## Pt5S4I2 in Immm
rev-vdW-DF2 results
magnetic moment: 0.00 μ_B/atom

## tapiolite-(Mn) (manganese(II) tantalate)
r2SCAN+rVV10 results
magnetic moment: 0.00 μ_B/atom

## hafnium iron phosphide (HfFe6P4) in P-6m2
r2SCAN results
magnetic moment: 0.00 μ_B/atom

## rubidium potassium molybdenum fluoride (RbKMo2F6) in I422
r2SCAN+U results
magnetic moment: 0.00 μ_B/atom

## rubidium iron oxide (Rb2FeO3) in Ama2
r2SCAN+U results
magnetic moment: 0.00 μ_B/atom

## potassium iron fluoride (KFe3F7) in R-3
r2SCAN+U+rVV10 results
remark: the magnetic order is undecided
magnetic moment: 1.09 μ_B/atom

## SmOF in P63mc
vdW-DF-cx results
remark: 4f moments left out
magnetic moment: 0.00 μ_B/atom

## iron gallium germanide (FeGaGe) in P4/nmm
r2SCAN+rVV10 results
magnetic moment: 0.00 μ_B/atom

## manganese(III) oxyhydroxide in Cm
r2SCAN+U+rVV10 results
magnetic moment: 0.00 μ_B/atom

## rubidium manganese titanium oxide (RbMnTiO4) in P21/m
r2SCAN+U+rVV10 results
magnetic moment: 0.00 μ_B/atom

## lithium barium iodide (LiBaI3) in R-3c
r2SCAN+rVV10 results
magnetic moment: 0.00 μ_B/atom

## cuprous bromide in Pm-3m
r2SCAN+D4 results
magnetic moment: 0.00 μ_B/atom

## GdAg6Ge2 in I4/mmm
r2SCAN results
magnetic moment: 0.00 μ_B/atom

## rubidium copper cobalt bromide (Rb2CuCoBr6) in I4/mmm
r2SCAN+rVV10 results
magnetic moment: 0.00 μ_B/atom

## ThOTe in P4/nmm
r2SCANh results
magnetic moment: 0.00 μ_B/atom

## Zr2AlSi in I41md
r2SCAN results
magnetic moment: 0.00 μ_B/atom

## Cd2OS in Pmn21
HSE06 results
magnetic moment: 0.00 μ_B/atom

## La2Ru3Si3 in P4/nmm
r2SCAN results
magnetic moment: 0.00 μ_B/atom

## calcium yttrium hydride (CaY3H6) in R-3m
r2SCAN results
magnetic moment: 0.00 μ_B/atom

## LuTiSbO6 in P312
r2SCAN results
magnetic moment: 0.00 μ_B/atom

## cesium molybdenum selenide (CsMo3Se3) in P63/m
HSE06 results
magnetic moment: 0.00 μ_B/atom

## HfZrI6 in Pmn21
r2SCAN+rVV10 results
magnetic moment: 0.00 μ_B/atom

## 3R-Gd2CBr2
r2SCAN+rVV10 results
magnetic moment: 2.80 μ_B/atom

## tin ruthenium telluride (SnRuTe) in Pmn21
r2SCAN results
magnetic moment: 0.00 μ_B/atom